Calculated properties

Compound  Case  Functional  Remark  Computed electronic band gap (counting any defect levels) [eV]
Be/Ti co-substituted wurtzite AlN with cation-site fractions of 8.33% Be and 8.33% Ti  0 GPa, Al$_{40}$Be$_4$Ti$_4$N$_{48}$ quasirandom supercell, single configuration  HSE06 on r2SCAN+rVV10 geometries  this method missed its lab check  3.29